Relaxed structures from a DFT study of the reaction CH3* + H* → CH4(g) (recombinative desorption) at neighbouring atoms of two dimers in one row (Ge-CH3 and Sn-H) on otherwise H-covered Ge(001)-2×1

They can include metastable forms and reference structures, such as a clean host or a free molecule. Learned potentials proposed many of the starting structures, and made any amorphous part.

A slab (CGe111H50Sn), relaxed in r2SCAN+rVV10 with the first 64 atoms held:
163
Lattice="16.001 0 0 0 16.001 0 0 0 27.5" pbc="T T F"
H 2 0.829 6
H 6 0.829 6
H 10.001 0.829 6
H 14.001 0.829 6
H 2 3.171 6
H 6 3.171 6
H 10.001 3.171 6
H 14.001 3.171 6
H 2 4.829 6
H 6 4.829 6
H 10.001 4.829 6
H 14.001 4.829 6
H 2 7.171 6
H 6 7.171 6
H 10.001 7.171 6
H 14.001 7.171 6
H 2 8.83 6
H 6 8.83 6
H 10.001 8.83 6
H 14.001 8.83 6
H 2 11.172 6
H 6 11.172 6
H 10.001 11.172 6
H 14.001 11.172 6
H 2 12.83 6
H 6 12.83 6
H 10.001 12.83 6
H 14.001 12.83 6
H 2 15.172 6
H 6 15.172 6
H 10.001 15.172 6
H 14.001 15.172 6
Ge 2 2 7
Ge 6 2 7
Ge 10.001 2 7
Ge 14.001 2 7
Ge 2 6 7
Ge 6 6 7
Ge 10.001 6 7
Ge 14.001 6 7
Ge 2 10.001 7
Ge 6 10.001 7
Ge 10.001 10.001 7
Ge 14.001 10.001 7
Ge 2 14.001 7
Ge 6 14.001 7
Ge 10.001 14.001 7
Ge 14.001 14.001 7
Ge 0 2 8.414
Ge 4 2 8.414
Ge 8.001 2 8.414
Ge 12.001 2 8.414
Ge 0 6 8.414
Ge 4 6 8.414
Ge 8.001 6 8.414
Ge 12.001 6 8.414
Ge 0 10.001 8.414
Ge 4 10.001 8.414
Ge 8.001 10.001 8.414
Ge 12.001 10.001 8.414
Ge 0 14.001 8.414
Ge 4 14.001 8.414
Ge 8.001 14.001 8.414
Ge 12.001 14.001 8.414
Ge 4.029 0.002 9.819
Ge 7.973 -0.001 9.825
Ge 12.03 -0.001 9.824
Ge 15.971 0.001 9.82
Ge 4.031 4 9.82
Ge 7.97 4 9.821
Ge 12.035 4 9.819
Ge 15.97 4 9.822
Ge 4.029 7.999 9.819
Ge 7.973 8.002 9.825
Ge 12.031 8.001 9.824
Ge 15.971 7.999 9.82
Ge 4.033 12.001 9.825
Ge 7.969 12.001 9.825
Ge 12.026 12 9.829
Ge 15.967 12.001 9.823
Ge 2 0.001 11.148
Ge 2.001 4 11.148
Ge 10.005 4.002 11.142
Ge 2 8 11.148
Ge 1.999 12.001 11.148
Ge 10.004 8.01 11.16
Ge 9.993 11.999 11.164
Ge 10.003 15.992 11.16
Ge 5.996 0.006 11.311
Ge 14.003 0.003 11.315
Ge 5.998 4 11.315
Ge 14.003 4.001 11.318
Ge 5.996 7.995 11.312
Ge 14.004 7.997 11.315
Ge 6.003 12.001 11.325
Ge 13.999 12 11.323
Ge 2.001 2 12.512
Ge 10.005 2.004 12.506
Ge 2.001 6 12.511
Ge 10.005 5.999 12.508
Ge 1.998 10 12.511
Ge 9.995 10.006 12.541
Ge 1.997 14.001 12.511
Ge 9.995 13.993 12.539
Ge 6 2.003 12.778
Ge 14.003 2.001 12.779
Ge 6.003 5.997 12.778
Ge 14.002 6 12.781
Ge 5.992 9.988 12.774
Ge 14.003 9.993 12.778
Ge 5.989 14.014 12.774
Ge 14.003 14.008 12.777
Ge 0.119 2.001 14.071
Ge 3.883 2 14.071
Ge 8.121 2.023 14.06
Ge 11.886 2.003 14.067
Ge 0.119 6 14.07
Ge 3.885 5.999 14.069
Ge 8.122 5.988 14.062
Ge 11.886 6.001 14.07
Ge 8.09 9.922 14.078
Ge 0.117 9.999 14.07
Ge 3.88 9.999 14.068
Ge 11.897 9.995 14.083
Ge 0.116 14.003 14.07
Ge 3.878 14.003 14.07
Ge 11.896 14.002 14.081
Ge 8.089 14.068 14.077
Ge 0.751 0.001 15.332
Ge 3.246 0.001 15.333
Ge 8.754 0.046 15.329
Ge 11.25 0.007 15.333
Ge 0.753 4 15.332
Ge 3.249 4 15.332
Ge 8.757 4.003 15.326
Ge 11.251 4.001 15.331
Ge 0.752 7.999 15.332
Ge 3.247 7.999 15.329
Ge 11.24 7.993 15.335
Ge 0.751 12.001 15.329
Ge 3.248 12 15.329
Ge 8.738 7.953 15.361
Ge 11.391 12 15.39
Sn 8.727 11.997 15.535
H 0.215 0.001 16.774
H 3.783 0 16.775
H 8.215 0.039 16.77
H 11.78 0.017 16.777
H 0.218 4 16.774
H 3.785 4.002 16.774
H 8.217 3.996 16.767
H 11.786 4.001 16.774
H 0.217 7.999 16.774
H 3.786 8.001 16.772
H 11.78 7.984 16.778
H 0.218 12 16.772
H 3.784 12.001 16.771
H 12.073 12.001 16.769
H 8.12 12.006 17.147
H 6.934 7.962 17.153
C 8.024 7.96 17.193
H 8.363 7.071 17.724
H 8.366 8.849 17.721

A slab (Ge111H46Sn), relaxed in r2SCAN+rVV10 with the first 64 atoms held:
158
Lattice="16.001 0 0 0 16.001 0 0 0 27.5" pbc="T T F"
H 2 0.829 6
H 6 0.829 6
H 10.001 0.829 6
H 14.001 0.829 6
H 2 3.171 6
H 6 3.171 6
H 10.001 3.171 6
H 14.001 3.171 6
H 2 4.829 6
H 6 4.829 6
H 10.001 4.829 6
H 14.001 4.829 6
H 2 7.171 6
H 6 7.171 6
H 10.001 7.171 6
H 14.001 7.171 6
H 2 8.83 6
H 6 8.83 6
H 10.001 8.83 6
H 14.001 8.83 6
H 2 11.172 6
H 6 11.172 6
H 10.001 11.172 6
H 14.001 11.172 6
H 2 12.83 6
H 6 12.83 6
H 10.001 12.83 6
H 14.001 12.83 6
H 2 15.172 6
H 6 15.172 6
H 10.001 15.172 6
H 14.001 15.172 6
Ge 2 2 7
Ge 6 2 7
Ge 10.001 2 7
Ge 14.001 2 7
Ge 2 6 7
Ge 6 6 7
Ge 10.001 6 7
Ge 14.001 6 7
Ge 2 10.001 7
Ge 6 10.001 7
Ge 10.001 10.001 7
Ge 14.001 10.001 7
Ge 2 14.001 7
Ge 6 14.001 7
Ge 10.001 14.001 7
Ge 14.001 14.001 7
Ge 0 2 8.414
Ge 4 2 8.414
Ge 8.001 2 8.414
Ge 12.001 2 8.414
Ge 0 6 8.414
Ge 4 6 8.414
Ge 8.001 6 8.414
Ge 12.001 6 8.414
Ge 0 10.001 8.414
Ge 4 10.001 8.414
Ge 8.001 10.001 8.414
Ge 12.001 10.001 8.414
Ge 0 14.001 8.414
Ge 4 14.001 8.414
Ge 8.001 14.001 8.414
Ge 12.001 14.001 8.414
Ge 4.023 0.003 9.812
Ge 7.969 -0.001 9.821
Ge 15.975 0.003 9.816
Ge 4.036 4 9.823
Ge 7.971 4 9.824
Ge 12.035 4.001 9.822
Ge 15.972 4 9.822
Ge 4.024 7.996 9.815
Ge 7.963 8.005 9.831
Ge 12.022 8.009 9.837
Ge 15.968 7.998 9.819
Ge 4.035 11.998 9.825
Ge 7.97 11.999 9.825
Ge 12.038 11.998 9.828
Ge 15.972 12 9.821
Ge 12.039 15.999 9.821
Ge 2 0.003 11.148
Ge 10.004 0.017 11.147
Ge 2.003 4.001 11.146
Ge 10.005 4.018 11.145
Ge 1.997 7.994 11.145
Ge 2.002 11.997 11.149
Ge 9.984 8.004 11.184
Ge 9.999 11.993 11.16
Ge 5.987 0.019 11.298
Ge 14.013 0.011 11.31
Ge 6.004 4.008 11.324
Ge 14.005 4.005 11.318
Ge 5.983 7.971 11.311
Ge 14.007 7.986 11.316
Ge 6.009 11.986 11.328
Ge 14.008 11.993 11.326
Ge 2.004 2.002 12.511
Ge 10.008 2.016 12.505
Ge 2.005 5.998 12.514
Ge 9.992 6 12.537
Ge 2 9.994 12.508
Ge 2.002 14.001 12.507
Ge 10.029 14 12.511
Ge 10.019 10.028 12.591
Ge 5.966 14.02 12.742
Ge 6.002 2.003 12.777
Ge 14.008 2.005 12.778
Ge 6.037 5.991 12.806
Ge 13.992 5.996 12.79
Ge 5.988 9.966 12.774
Ge 14.018 9.979 12.776
Ge 14.03 14.013 12.761
Ge 8.068 14.114 14.024
Ge 0.122 2.003 14.07
Ge 3.886 2.003 14.07
Ge 8.124 2.026 14.058
Ge 11.891 2.019 14.064
Ge 0.118 5.998 14.068
Ge 3.896 5.996 14.063
Ge 11.88 6.023 14.086
Ge 8.143 6.062 14.123
Ge 8.043 9.617 14.12
Ge 11.942 9.921 14.121
Ge 0.126 9.99 14.072
Ge 3.879 9.984 14.066
Ge 0.128 14.002 14.071
Ge 3.878 14.005 14.07
Ge 11.932 14.022 14.063
Sn 8.821 11.886 15.119
Ge 0.756 0.003 15.331
Ge 3.25 0.005 15.331
Ge 8.78 0.049 15.321
Ge 11.273 0.014 15.324
Ge 0.757 4.002 15.332
Ge 3.252 4.003 15.331
Ge 8.743 4.015 15.315
Ge 11.24 4.01 15.33
Ge 0.757 7.992 15.335
Ge 3.252 7.987 15.334
Ge 0.76 11.996 15.324
Ge 3.258 11.993 15.319
Ge 11.488 11.99 15.339
Ge 11.156 7.967 15.398
Ge 8.608 7.868 15.791
H 8.221 0 16.752
H 11.791 0.006 16.773
H 0.22 3.997 16.774
H 3.788 3.999 16.773
H 8.225 3.967 16.764
H 11.784 3.988 16.769
H 0.219 7.996 16.776
H 3.792 7.998 16.773
H 11.895 7.968 16.755
H 0.233 12 16.77
H 3.793 11.998 16.762
H 11.96 12.038 16.801
H 0.22 15.998 16.773
H 3.789 15.999 16.773

A slab (Ge111H48Sn), relaxed in r2SCAN+rVV10 with the first 64 atoms held:
160
Lattice="16.001 0 0 0 16.001 0 0 0 27.5" pbc="T T F"
H 2 0.829 6
H 6 0.829 6
H 10.001 0.829 6
H 14.001 0.829 6
H 2 3.171 6
H 6 3.171 6
H 10.001 3.171 6
H 14.001 3.171 6
H 2 4.829 6
H 6 4.829 6
H 10.001 4.829 6
H 14.001 4.829 6
H 2 7.171 6
H 6 7.171 6
H 10.001 7.171 6
H 14.001 7.171 6
H 2 8.83 6
H 6 8.83 6
H 10.001 8.83 6
H 14.001 8.83 6
H 2 11.172 6
H 6 11.172 6
H 10.001 11.172 6
H 14.001 11.172 6
H 2 12.83 6
H 6 12.83 6
H 10.001 12.83 6
H 14.001 12.83 6
H 2 15.172 6
H 6 15.172 6
H 10.001 15.172 6
H 14.001 15.172 6
Ge 2 2 7
Ge 6 2 7
Ge 10.001 2 7
Ge 14.001 2 7
Ge 2 6 7
Ge 6 6 7
Ge 10.001 6 7
Ge 14.001 6 7
Ge 2 10.001 7
Ge 6 10.001 7
Ge 10.001 10.001 7
Ge 14.001 10.001 7
Ge 2 14.001 7
Ge 6 14.001 7
Ge 10.001 14.001 7
Ge 14.001 14.001 7
Ge 0 2 8.414
Ge 4 2 8.414
Ge 8.001 2 8.414
Ge 12.001 2 8.414
Ge 0 6 8.414
Ge 4 6 8.414
Ge 8.001 6 8.414
Ge 12.001 6 8.414
Ge 0 10.001 8.414
Ge 4 10.001 8.414
Ge 8.001 10.001 8.414
Ge 12.001 10.001 8.414
Ge 0 14.001 8.414
Ge 4 14.001 8.414
Ge 8.001 14.001 8.414
Ge 12.001 14.001 8.414
Ge 4.029 0.002 9.819
Ge 7.973 -0.001 9.825
Ge 12.03 -0.001 9.823
Ge 15.971 0.001 9.82
Ge 4.031 4 9.821
Ge 7.969 4 9.821
Ge 12.036 4 9.819
Ge 15.971 4 9.821
Ge 4.029 7.999 9.819
Ge 7.974 8.002 9.825
Ge 12.03 8.001 9.823
Ge 15.971 8 9.82
Ge 4.033 12.001 9.825
Ge 7.969 12.001 9.825
Ge 12.026 12.001 9.829
Ge 15.967 12.001 9.822
Ge 2 0.001 11.148
Ge 2.001 4 11.148
Ge 10.005 4 11.14
Ge 2 8 11.148
Ge 1.999 12.001 11.148
Ge 10.003 8.01 11.16
Ge 9.993 12 11.163
Ge 10.003 15.992 11.16
Ge 5.997 0.006 11.312
Ge 14.003 0.003 11.314
Ge 5.999 4 11.317
Ge 14.003 4 11.318
Ge 5.997 7.994 11.312
Ge 14.003 7.998 11.314
Ge 6.003 12.001 11.327
Ge 13.999 12.001 11.322
Ge 2.001 2 12.511
Ge 10.005 2.003 12.506
Ge 2.001 6 12.511
Ge 10.005 5.997 12.506
Ge 1.997 10 12.51
Ge 9.995 10.007 12.539
Ge 1.997 14.002 12.51
Ge 9.995 13.994 12.539
Ge 6 2.003 12.779
Ge 14.004 2.001 12.778
Ge 6 5.998 12.779
Ge 14.004 6 12.778
Ge 5.989 9.987 12.775
Ge 14.003 9.993 12.777
Ge 5.989 14.015 12.775
Ge 14.003 14.009 12.776
Ge 0.119 2.001 14.07
Ge 3.883 2 14.071
Ge 8.122 2.023 14.061
Ge 11.886 2.003 14.066
Ge 0.119 6 14.07
Ge 3.883 6 14.071
Ge 8.122 5.978 14.061
Ge 11.886 5.998 14.066
Ge 8.09 9.934 14.078
Ge 0.117 9.999 14.069
Ge 3.878 9.998 14.07
Ge 11.897 9.998 14.08
Ge 0.117 14.003 14.069
Ge 3.878 14.004 14.07
Ge 11.897 14.003 14.079
Ge 8.09 14.068 14.077
Ge 0.751 0.001 15.332
Ge 3.246 0.002 15.332
Ge 8.755 0.046 15.328
Ge 11.251 0.008 15.332
Ge 0.753 4 15.331
Ge 3.248 4 15.332
Ge 8.76 4 15.33
Ge 11.254 4 15.331
Ge 0.751 8 15.331
Ge 3.246 7.999 15.332
Ge 8.755 7.954 15.329
Ge 11.251 7.993 15.332
Ge 0.751 12.001 15.328
Ge 3.247 12.001 15.328
Ge 11.393 12.001 15.39
Sn 8.729 12.001 15.541
H 0.214 0.001 16.773
H 3.783 0.001 16.774
H 8.217 0.039 16.77
H 11.781 0.017 16.776
H 0.216 4 16.773
H 3.783 4.001 16.774
H 8.217 3.999 16.769
H 11.791 4.001 16.772
H 0.214 7.999 16.773
H 3.783 8.001 16.774
H 8.217 7.96 16.77
H 11.782 7.984 16.777
H 0.217 12 16.771
H 3.783 12.001 16.771
H 12.077 12.001 16.767
H 8.119 11.999 17.15

A slab (Ge111H46Sn), relaxed in r2SCAN+rVV10 with the first 64 atoms held:
158
Lattice="16.001 0 0 0 16.001 0 0 0 27.5" pbc="T T F"
H 2 0.829 6
H 6 0.829 6
H 10.001 0.829 6
H 14.001 0.829 6
H 2 3.171 6
H 6 3.171 6
H 10.001 3.171 6
H 14.001 3.171 6
H 2 4.829 6
H 6 4.829 6
H 10.001 4.829 6
H 14.001 4.829 6
H 2 7.171 6
H 6 7.171 6
H 10.001 7.171 6
H 14.001 7.171 6
H 2 8.83 6
H 6 8.83 6
H 10.001 8.83 6
H 14.001 8.83 6
H 2 11.172 6
H 6 11.172 6
H 10.001 11.172 6
H 14.001 11.172 6
H 2 12.83 6
H 6 12.83 6
H 10.001 12.83 6
H 14.001 12.83 6
H 2 15.172 6
H 6 15.172 6
H 10.001 15.172 6
H 14.001 15.172 6
Ge 2 2 7
Ge 6 2 7
Ge 10.001 2 7
Ge 14.001 2 7
Ge 2 6 7
Ge 6 6 7
Ge 10.001 6 7
Ge 14.001 6 7
Ge 2 10.001 7
Ge 6 10.001 7
Ge 10.001 10.001 7
Ge 14.001 10.001 7
Ge 2 14.001 7
Ge 6 14.001 7
Ge 10.001 14.001 7
Ge 14.001 14.001 7
Ge 0 2 8.414
Ge 4 2 8.414
Ge 8.001 2 8.414
Ge 12.001 2 8.414
Ge 0 6 8.414
Ge 4 6 8.414
Ge 8.001 6 8.414
Ge 12.001 6 8.414
Ge 0 10.001 8.414
Ge 4 10.001 8.414
Ge 8.001 10.001 8.414
Ge 12.001 10.001 8.414
Ge 0 14.001 8.414
Ge 4 14.001 8.414
Ge 8.001 14.001 8.414
Ge 12.001 14.001 8.414
Ge 4.037 0.001 9.823
Ge 7.975 -0.001 9.828
Ge 15.971 0.001 9.82
Ge 4.023 3.998 9.814
Ge 7.962 4.001 9.817
Ge 12.037 4.004 9.821
Ge 15.971 3.999 9.818
Ge 4.031 8 9.818
Ge 7.974 8.003 9.825
Ge 12.042 8.003 9.822
Ge 15.974 8 9.819
Ge 4.03 12.003 9.821
Ge 7.96 11.998 9.828
Ge 12.022 11.994 9.837
Ge 15.966 12.002 9.821
Ge 12.027 15.999 9.829
Ge 1.999 3.997 11.148
Ge 9.996 3.983 11.138
Ge 2.003 8.003 11.148
Ge 1.998 12.005 11.144
Ge 2.002 15.999 11.145
Ge 10.011 8.024 11.155
Ge 9.98 12.011 11.174
Ge 10.001 15.973 11.168
Ge 5.988 3.985 11.304
Ge 14.009 3.993 11.316
Ge 6 8.009 11.311
Ge 14.011 8.006 11.318
Ge 5.991 12.021 11.324
Ge 14.004 12.01 11.323
Ge 6.004 15.992 11.323
Ge 14.004 15.998 11.315
Ge 2.003 1.997 12.51
Ge 10.004 1.992 12.508
Ge 2.002 6 12.506
Ge 10.032 6.006 12.49
Ge 2.003 10.005 12.507
Ge 2.004 14.002 12.512
Ge 10.034 10.001 12.574
Ge 9.981 13.986 12.569
Ge 5.968 5.992 12.743
Ge 6.001 1.999 12.777
Ge 14.006 1.996 12.778
Ge 14.026 5.997 12.766
Ge 5.992 10.006 12.767
Ge 14.019 10.007 12.777
Ge 6.036 14.012 12.807
Ge 13.993 14.009 12.787
Ge 8.077 5.93 14.031
Ge 0.121 1.997 14.069
Ge 3.885 1.996 14.069
Ge 8.121 1.998 14.063
Ge 11.889 1.986 14.065
Ge 0.128 6.001 14.072
Ge 3.878 5.997 14.07
Ge 11.918 5.984 14.057
Ge 0.129 10.007 14.068
Ge 3.884 10.009 14.063
Ge 11.941 10.082 14.114
Ge 8.057 10.185 14.126
Ge 0.117 14.002 14.065
Ge 3.895 14.003 14.06
Ge 11.89 13.974 14.095
Ge 8.119 13.926 14.154
Ge 8.848 8.05 14.88
Ge 0.755 3.997 15.33
Ge 3.25 3.995 15.329
Ge 8.785 3.982 15.326
Ge 11.276 3.994 15.324
Ge 0.761 8.005 15.326
Ge 3.257 8.007 15.322
Ge 11.323 8.018 15.272
Ge 0.759 12.007 15.33
Ge 3.255 12.009 15.327
Ge 0.756 15.998 15.33
Ge 3.251 15.996 15.329
Ge 8.739 15.997 15.31
Ge 11.239 15.993 15.326
Ge 11.295 12.027 15.458
Sn 8.588 12.038 16.039
H 12.184 12.02 16.722
H 0.219 0.001 16.772
H 3.787 0.001 16.771
H 11.775 0.024 16.768
H 8.233 0.051 16.764
H 0.22 4.001 16.772
H 3.788 4.004 16.771
H 8.222 4.039 16.756
H 11.797 4.012 16.771
H 0.23 8.001 16.77
H 3.794 8.002 16.764
H 11.605 7.964 16.783
H 0.223 12 16.771
H 3.795 12.001 16.768

A slab (Ge111H46Sn), relaxed in r2SCAN+rVV10 with the first 64 atoms held:
158
Lattice="16.001 0 0 0 16.001 0 0 0 27.5" pbc="T T F"
H 2 0.829 6
H 6 0.829 6
H 10.001 0.829 6
H 14.001 0.829 6
H 2 3.171 6
H 6 3.171 6
H 10.001 3.171 6
H 14.001 3.171 6
H 2 4.829 6
H 6 4.829 6
H 10.001 4.829 6
H 14.001 4.829 6
H 2 7.171 6
H 6 7.171 6
H 10.001 7.171 6
H 14.001 7.171 6
H 2 8.83 6
H 6 8.83 6
H 10.001 8.83 6
H 14.001 8.83 6
H 2 11.172 6
H 6 11.172 6
H 10.001 11.172 6
H 14.001 11.172 6
H 2 12.83 6
H 6 12.83 6
H 10.001 12.83 6
H 14.001 12.83 6
H 2 15.172 6
H 6 15.172 6
H 10.001 15.172 6
H 14.001 15.172 6
Ge 2 2 7
Ge 6 2 7
Ge 10.001 2 7
Ge 14.001 2 7
Ge 2 6 7
Ge 6 6 7
Ge 10.001 6 7
Ge 14.001 6 7
Ge 2 10.001 7
Ge 6 10.001 7
Ge 10.001 10.001 7
Ge 14.001 10.001 7
Ge 2 14.001 7
Ge 6 14.001 7
Ge 10.001 14.001 7
Ge 14.001 14.001 7
Ge 0 2 8.414
Ge 4 2 8.414
Ge 8.001 2 8.414
Ge 12.001 2 8.414
Ge 0 6 8.414
Ge 4 6 8.414
Ge 8.001 6 8.414
Ge 12.001 6 8.414
Ge 0 10.001 8.414
Ge 4 10.001 8.414
Ge 8.001 10.001 8.414
Ge 12.001 10.001 8.414
Ge 0 14.001 8.414
Ge 4 14.001 8.414
Ge 8.001 14.001 8.414
Ge 12.001 14.001 8.414
Ge 4.028 0.002 9.818
Ge 7.973 -0.001 9.825
Ge 15.972 0.002 9.819
Ge 4.029 4 9.819
Ge 7.968 4.001 9.82
Ge 12.038 4.001 9.818
Ge 15.972 4 9.82
Ge 4.028 7.999 9.818
Ge 7.973 8.003 9.828
Ge 12.029 8.003 9.828
Ge 15.971 7.999 9.819
Ge 4.034 12.001 9.824
Ge 7.969 12 9.828
Ge 12.028 11.999 9.831
Ge 15.969 12.001 9.821
Ge 12.032 15.999 9.824
Ge 2 0.001 11.147
Ge 2.001 4 11.148
Ge 10.004 4 11.139
Ge 2 7.999 11.147
Ge 2 12.001 11.147
Ge 9.998 8.015 11.172
Ge 9.992 12.001 11.17
Ge 10.002 15.993 11.158
Ge 5.996 0.007 11.309
Ge 14.007 0.004 11.313
Ge 5.996 3.997 11.312
Ge 14.006 3.998 11.316
Ge 5.995 7.993 11.311
Ge 14.006 7.996 11.316
Ge 6.002 12.002 11.327
Ge 14.004 12.002 11.323
Ge 2.002 2 12.511
Ge 10.006 2.004 12.502
Ge 2.001 6 12.51
Ge 10.01 6.002 12.51
Ge 2 10 12.508
Ge 1.999 14.002 12.509
Ge 10.003 13.991 12.541
Ge 10.02 10.014 12.567
Ge 6 2.002 12.777
Ge 14.005 2.001 12.779
Ge 5.994 5.994 12.774
Ge 14.007 5.996 12.777
Ge 5.987 9.986 12.775
Ge 14.016 9.994 12.775
Ge 5.992 14.016 12.773
Ge 14.008 14.011 12.775
Ge 0.12 2 14.07
Ge 3.884 2 14.07
Ge 8.122 2.017 14.053
Ge 11.886 2.003 14.064
Ge 0.12 5.999 14.07
Ge 3.882 5.998 14.069
Ge 8.108 5.97 14.059
Ge 11.895 5.994 14.069
Ge 8.073 9.928 14.096
Ge 0.124 9.999 14.07
Ge 3.878 9.997 14.068
Ge 11.93 10.004 14.101
Ge 0.12 14.003 14.069
Ge 3.881 14.005 14.067
Ge 11.906 14.004 14.081
Ge 8.088 14.052 14.075
Ge 0.754 0.001 15.332
Ge 3.249 0.001 15.331
Ge 8.751 0.038 15.315
Ge 11.247 0.008 15.328
Ge 0.754 4 15.332
Ge 3.249 3.999 15.331
Ge 8.756 3.993 15.324
Ge 11.25 3.998 15.33
Ge 8.747 7.946 15.336
Ge 0.754 7.999 15.331
Ge 3.249 7.998 15.33
Ge 11.264 7.992 15.33
Ge 0.756 12.002 15.328
Ge 3.252 12.002 15.326
Ge 11.401 12.008 15.394
Sn 8.703 11.999 15.611
H 0.218 0 16.774
H 3.786 0 16.773
H 8.213 0.041 16.756
H 11.775 0.021 16.773
H 0.218 3.999 16.774
H 3.786 4.001 16.773
H 8.211 3.99 16.762
H 11.785 3.997 16.773
H 0.219 7.999 16.773
H 3.787 8 16.772
H 11.798 7.971 16.773
H 0.223 12 16.771
H 3.79 12.002 16.767
H 12.115 12.02 16.758

A slab (CGe111H52Sn), relaxed in r2SCAN+rVV10 with the first 64 atoms held:
165
Lattice="16.001 0 0 0 16.001 0 0 0 27.5" pbc="T T F"
H 2 0.829 6
H 6 0.829 6
H 10.001 0.829 6
H 14.001 0.829 6
H 2 3.171 6
H 6 3.171 6
H 10.001 3.171 6
H 14.001 3.171 6
H 2 4.829 6
H 6 4.829 6
H 10.001 4.829 6
H 14.001 4.829 6
H 2 7.171 6
H 6 7.171 6
H 10.001 7.171 6
H 14.001 7.171 6
H 2 8.83 6
H 6 8.83 6
H 10.001 8.83 6
H 14.001 8.83 6
H 2 11.172 6
H 6 11.172 6
H 10.001 11.172 6
H 14.001 11.172 6
H 2 12.83 6
H 6 12.83 6
H 10.001 12.83 6
H 14.001 12.83 6
H 2 15.172 6
H 6 15.172 6
H 10.001 15.172 6
H 14.001 15.172 6
Ge 2 2 7
Ge 6 2 7
Ge 10.001 2 7
Ge 14.001 2 7
Ge 2 6 7
Ge 6 6 7
Ge 10.001 6 7
Ge 14.001 6 7
Ge 2 10.001 7
Ge 6 10.001 7
Ge 10.001 10.001 7
Ge 14.001 10.001 7
Ge 2 14.001 7
Ge 6 14.001 7
Ge 10.001 14.001 7
Ge 14.001 14.001 7
Ge 0 2 8.414
Ge 4 2 8.414
Ge 8.001 2 8.414
Ge 12.001 2 8.414
Ge 0 6 8.414
Ge 4 6 8.414
Ge 8.001 6 8.414
Ge 12.001 6 8.414
Ge 0 10.001 8.414
Ge 4 10.001 8.414
Ge 8.001 10.001 8.414
Ge 12.001 10.001 8.414
Ge 0 14.001 8.414
Ge 4 14.001 8.414
Ge 8.001 14.001 8.414
Ge 12.001 14.001 8.414
Ge 4.029 0.002 9.819
Ge 7.973 -0.001 9.824
Ge 12.031 -0.001 9.823
Ge 15.971 0.001 9.82
Ge 4.031 4 9.821
Ge 7.969 4 9.82
Ge 12.036 4 9.818
Ge 15.972 4 9.821
Ge 4.029 7.999 9.819
Ge 7.974 8.002 9.825
Ge 12.03 8.002 9.824
Ge 15.971 8 9.82
Ge 4.033 12 9.825
Ge 7.969 12.001 9.825
Ge 12.026 12 9.829
Ge 15.967 12.001 9.823
Ge 2 0.001 11.148
Ge 2.001 4 11.148
Ge 10.005 3.999 11.138
Ge 2 8 11.148
Ge 1.999 12.001 11.148
Ge 10.003 8.011 11.161
Ge 9.994 12 11.164
Ge 10.004 15.992 11.158
Ge 5.996 0.007 11.311
Ge 14.004 0.003 11.314
Ge 5.999 4 11.317
Ge 14.004 4 11.317
Ge 5.997 7.994 11.312
Ge 14.003 7.998 11.315
Ge 6.004 12.001 11.327
Ge 13.999 12 11.323
Ge 2.001 2 12.511
Ge 10.005 2.003 12.505
Ge 2.001 6 12.511
Ge 10.004 5.996 12.502
Ge 1.998 10 12.51
Ge 9.994 10.008 12.544
Ge 1.998 14.001 12.51
Ge 9.995 13.995 12.536
Ge 6 2.003 12.779
Ge 14.004 2.001 12.778
Ge 6 5.998 12.779
Ge 14.004 5.999 12.777
Ge 5.99 9.987 12.777
Ge 14.002 9.993 12.779
Ge 5.989 14.016 12.773
Ge 14.004 14.008 12.777
Ge 0.119 2.001 14.07
Ge 3.883 2 14.071
Ge 8.122 2.023 14.061
Ge 11.886 2.002 14.066
Ge 0.119 6 14.07
Ge 3.883 6 14.071
Ge 8.123 5.979 14.059
Ge 11.885 5.995 14.06
Ge 8.089 9.933 14.084
Ge 0.117 9.999 14.07
Ge 3.878 9.998 14.07
Ge 11.896 9.997 14.086
Ge 0.117 14.003 14.07
Ge 3.878 14.004 14.069
Ge 11.896 14.003 14.078
Ge 8.09 14.068 14.073
Ge 0.751 0.001 15.332
Ge 3.246 0.001 15.332
Ge 8.754 0.045 15.327
Ge 11.25 0.007 15.332
Ge 0.753 4 15.331
Ge 3.248 4 15.332
Ge 8.76 4.001 15.329
Ge 11.254 4 15.328
Ge 0.752 7.999 15.332
Ge 3.246 7.999 15.332
Ge 8.755 7.951 15.334
Ge 11.253 7.985 15.332
Ge 0.751 12.001 15.329
Ge 3.248 12.001 15.328
Ge 11.391 12.004 15.392
Sn 8.725 12.006 15.544
H 0.215 0.001 16.773
H 3.783 0 16.774
H 8.216 0.036 16.768
H 11.78 0.016 16.776
H 0.216 3.999 16.773
H 3.783 4.001 16.774
H 8.218 4.002 16.768
H 11.793 4.003 16.77
H 8.212 7.947 16.773
H 0.218 7.998 16.775
H 3.782 8.001 16.774
H 11.798 7.961 16.769
H 0.218 12.001 16.772
H 3.784 12.002 16.771
H 12.079 12.011 16.768
H 8.104 12.033 17.146
H 10.511 10.067 18.109
H 8.886 9.981 18.826
H 10.008 8.613 18.995
C 9.929 9.697 18.951
H 10.316 10.13 19.871
